DFT results

[harmonic transition-state theory on optB88-vdW//rev-vdW-DF2] reaction Ru(cymene)(chd)* → Ru(cyclo[CH2CHCHCHCHCH])(cymene)* + H* on Ru(10-15) precovered with 0.6 cymene per nm², 1.69 nm² cell, chd: 1,3-cyclohexadiene, cymene: p-cymene (remark: the same calculation in rev-vdW-DF2 missed its lab check on clean surfaces' barriers; the barrier may be far too high, as the path may not begin at the reactant's lowest pose; the layer rearranges into a higher form than its reference, and a lower one may exist; the search may have missed a lower arrangement of the layer; may be too fast, as any rise to the separated fragments isn't counted): log10 of the reactive sticking probability at 300 °C, assuming no blocking by the layer = 0.0